First-principles data

One impact of a neutral 25 eV Ar atom on (-111)-oriented hydroxylated monoclinic HfO2 with 2.3 terminal and 2.3 bridging OH per nm², after 4.6 per nm² of its OH were swapped for Cl (incident at 0° to the surface normal, trajectory 0.71 Å from Cl (height 1.5 Å above the top) and 0.86 Å from Hf (depth 0.8 Å below the top), 0 K slab, snapshot at peak projectile force) was studied in RPBE on r2SCAN geometries (remark: not checked against measurements; one trajectory, not a mean), where its E_pot relative to the resting slab plus the isolated projectile equals 10.30 eV.